HSE06 ΔSCF on r²SCAN+rVV10 geometries run on hydroxylated monoclinic HfO2(001), with 7.6 bridging OH per nm², O atom (in C9H21O3Ti; bonded to C and Ti, and to Hf of the surface) of the adsorbed product of the step O-H* + Ti(OiPr)4 → O-Ti(OiPr)3* + iPrOH, coverage 0.95 per nm² (remark: its lab check passed, but had no case like this; the product may have lower forms) finished: EB(O 1s) (adsorbate-free surface E_vac = 0, calibrated to one experimental line) = 536.35 eV, binding energy offset of the oxygen 1s photoemission peak from the substrate's own peak = 1.04 eV
PBEsol ΔSCF on r²SCAN+rVV10 geometries run on SiO2 (amorphous, 4.1 surface OH per nm²), surface O atom (bonded to Si, and to Hf of the adsorbate; 0.7 Å below the adsorbate-free surface's top heavy atom) beside reacted Hf(OiPr)4 (split into C9H21HfO3 (on O) and C3H7O (on Si)), adsorbed at a surface density of 0.34 × 10¹⁴ per cm² (remark: its lab check passed, but had no case like this; one small patch, and a learned potential made the glass; the surface is metastable, as it has a lower form; other products may be lower) finished: EB(O 1s) (adsorbate-free surface E_vac = 0, calibrated to one experimental line) = 536.15 eV, binding energy offset of the oxygen 1s photoemission peak from the substrate's own peak = -2.01 eV
PBEsol ΔSCF on r²SCAN+rVV10 geometries run on Al2O3 (amorphous, 7.2 surface OH per nm²), surface O atom (bonded to H and Al, and to Hf of the adsorbate; donating an H bond to O; 0.6 Å below the adsorbate-free surface's top heavy atom) beside intact adsorbed Hf(MeCp)2Me(OMe), adsorbed at a surface density of 0.45 × 10¹⁴ per cm² (remark: its lab check passed, but had no case like this; one small patch, and a learned potential made the glass; the surface is metastable, as it has a lower form; a bond of the surface opens) finished: EB(O 1s) (adsorbate-free surface E_vac = 0, calibrated to one experimental line) = 536.40 eV, binding energy offset of the oxygen 1s photoemission peak from the substrate's own peak = 0.36 eV